HSE06 + SOC run on half-Heusler CoTiSb [F-43m], n-type carriers finished: Seebeck coefficient at 900 K (doping 1e+18 per cm³) = -761 μV/K, Seebeck coefficient at 900 K (doping 1e+19 per cm³) = -583 μV/K, Seebeck coefficient at 900 K (doping 1e+20 per cm³) = -386 μV/K, Seebeck coefficient at 900 K (doping 1e+21 per cm³) = -196 μV/K
DFT (r2SCAN) run on K3Nb3O12B2 [P-62m] (remark: has imaginary modes; without LO-TO splitting) finished: top optical phonon = 1324 cm-1